interstitial O near the interface of Hf0.5Zr0.5O2/SiO2 on Si(001), 0.9 Å into the amorphous SiO2 from interface 1, the upper (001) face of Si against SiO2, bonded to 2 Si at charge +1, bonded to 2 Si at charge -2
functional: HSE06
remark: one site in one model; one charge is only metastable; its rebonding leaves an atom further out short of a bond; the defect moves or rebonds away from this site; not converged with the cell's size; its depth differs with its charge; this method missed its lab check
energy of the +1/-2 charge transition level above the valence-band maximum of silicon: -0.16 eV
energy from the +1/-2 defect level up to the conduction band minimum of silicon: 1.29 eV
(+1/-2) charge transition level above the a-SiO₂ VBM: 3.73 eV
E_CBM(a-SiO₂) − ε(+1/-2): 3.74 eV
(+1/-2) charge transition level above the a-Hf₀.₅Zr₀.₅O₂ VBM: 2.94 eV
E_CBM(a-Hf₀.₅Zr₀.₅O₂) − ε(+1/-2): 2.37 eV

TS3 of HF₂⁻ attack on the Si-Si bond of the silicon cluster model SiH₂(SiH₃)-SiH₃ in aqueous solution, 2 further explicit waters, etchant at 1 mol/L, associative path; at this point: Si-O forms and 2 H transfers
functional: ωB97M-V/SMD//B3LYP-D4
IAO-derived charge of the silicon center: 0.89 e
IAO charge q(Si) of the leaving atom: -0.16 e
Wiberg index for the partially formed Si-O bond: 0.15

reaction SiCl4* → SiCl3* + Cl* on Ni-terminated δ-Ni2Si(100) (axes b < a < c) precovered with 5.7 Cl per nm², supercell area of 1.05 nm²
functional: harmonic transition-state theory on rev-vdW-DF2
remark: this method missed its lab check on clean surfaces' barriers; DFT didn't follow the whole path; may be too fast, as any rise to the separated fragments isn't counted
log10 of the forward rate constant in s⁻¹ at 200 °C: 4.4
log10 of the forward rate constant in s⁻¹ at 300 °C: 5.7
log10 of the forward rate constant in s⁻¹ at 400 °C: 6.6

H/Ru(0001) (1 ML, fcc hollow), N atom (bonded to 2 C and Al, and to Ru of the surface; one of 2 alike) of intact adsorbed Al(NMe2)3, adsorbed at an areal density of 0.99/nm²
functional: r²SCAN ΔSCF on r²SCAN+rVV10 geometries
remark: not checked against measurements; a bond of the surface opens
core-level N 1s binding-energy shift (relative to N bonded to 2 C and Al in gaseous Al(NMe2)3, after adding the adsorbate-free surface's work function): -0.72 eV
initial-state part of the N 1s shift (relative to N bonded to 2 C and Al in gaseous Al(NMe2)3, after adding the adsorbate-free surface's work function): 1.99 eV
final-state (screening) part of the N 1s shift (relative to N bonded to 2 C and Al in gaseous Al(NMe2)3, after adding the adsorbate-free surface's work function): -2.71 eV

hexagonal La2O3 in P-3m1, Cu on La's site, charge +2, spin 1, about C1 symmetry, nucleus: O with 3 La at 2.28 to 2.36 Å, 3.23 Å from the atom with the most spin
functional: HSE06
remark: a lower, rearranged state exists
isotropic ¹⁷O hyperfine constant A_iso: -3.60 MHz
¹⁷O dipolar hyperfine coupling T (A∥ = a_iso + 2T): -3.56 MHz
eQV_zz/h at the ¹⁷O nucleus: -1.76 MHz
asymmetry parameter η: 0.39
spin-up minus spin-down electron count in the atom's Voronoi cell: 0.049 electrons
l = 0 projected spin population in the atom's PAW sphere: 0.001 electrons

zinc-blende gallium monoarsenide in F4̄3m, No. 216, (Ga_As + V_As) complex, charge 0, spin 1/2, about C1 symmetry, nucleus: Ga with 3 As at 2.47 to 2.50 Å and 1 Ga at 2.58 Å, 2.58 Å from the atom with the most spin
functional: r²SCAN on HSE06 geometries
remark: the isotropic part lacks core polarization; in a test radical the isotropic part was over 25% off the all-electron value
A_iso(⁶⁹Ga): 445 MHz
dipolar hyperfine coupling T(⁶⁹Ga) (A∥ = A_iso + 2T): 33.6 MHz

O vacancy with added N near the amorphous Al₂O₃/amorphous InGaZnO₄ interface, 6.4 angstroms inside the InGaZnO₄ (amorphous) from interface 1
functional: HISS
remark: one site in one model; the defect moves or rebonds away from this site; a lower structure may be missing; the passivant doesn't stay bonded at the defect; includes a wider rearrangement of the stack; an unsure charge correction; its depth differs with its charge; not checked against measurements
energy released on binding a free N atom, with the Fermi level at the valence-band maximum of amorphous InGaZnO₄: 8.78 eV

substitutional Zr on the Ta site 0.6 Å below the N-terminated ε-TaN(101̄1) surface
functional: rev-vdW-DF2
height h of Zr above the top atoms of the bare surface: -0.39 Å
distance of Zr from the ideal lattice position: 0.18 Å
r(Zr–nearest N): 2.06 Å
r(Zr–nearest Ta): 2.95 Å
net charge on zirconium (Bader partitioning): 1.71 e
maximum host-atom displacement: 0.09 Å

SiH3N(CH3)2 adsorbed on Si-terminated Mo3Si(110) precovered with 7.4 Br per nm², 1.35 nm² cell
functional: r²SCAN+rVV10//rev-vdW-DF2
remark: the same calculation in rev-vdW-DF2 missed its lab check on clean surfaces
surface binding energy of the adsorbate, Eb (negative if bound): -0.45 eV

amorphous In-Ga-Zn oxide (In:Ga:Zn = 1:2:1), Zn atom (bonded to 4 O; 3.55 Å from the defect) at an O vacancy holding one H (charge -1; as H on metal; the missing O was bonded to 1 In, 1 Ga and 1 Zn; nearest metals Ga at 1.8 Å, Zn at 2.1 Å, In at 2.6 Å, Zn at 3.0 Å and Ga at 3.2 Å)
functional: LAK on r²SCAN geometries
remark: such values missed their lab check; a learned potential made the glass; it may ionize in a larger cell; metals trap two of the electrons, and in HSE06 such forms are almost never as stable as charge +1; the sign means little, as η is near 1
C_Q (e²qQ/h) of ⁶⁷Zn: 19.7 MHz

monoclinic hafnium(IV) oxide in P2₁/c, No. 14, (Lu_Hf + Sc_Hf) complex, charge -1, spin 1/2, about C1 symmetry, nucleus: Lu with 7 O at 2.14 to 2.33 Å, part of the defect, 2.24 Å from the atom with the most spin
functional: HSE06
remark: this charge is never the stable one
spin-up minus spin-down electron count in the atom's Voronoi cell: -0.001 electrons
l = 0 projected spin population in the atom's PAW sphere: -0.001 electrons
p-orbital spin population in the atom's PAW sphere: -0.001 electrons
d-orbital spin population in the atom's PAW sphere: -0.006 electrons
atomic f spin population ρf (PAW sphere): 0.004 electrons

a shorted capacitor of polar (Pca21) Hf0.5Zr0.5O2 (001) on Ti-ended TiN(111) and under Al(111), 8 cation planes thick, ordered alloy, rock-salt TiN and fcc Al strained to fit the film, abrupt single-domain model, polarization counted from cubic fluorite, polarized toward the top interface
functional: r²SCAN+rVV10
remark: not checked against measurements; the top electrode is strained by up to 6.9%; an electrode reconstructed
electric field across the film thickness (negative when opposing the polarisation): 4.0 MV/cm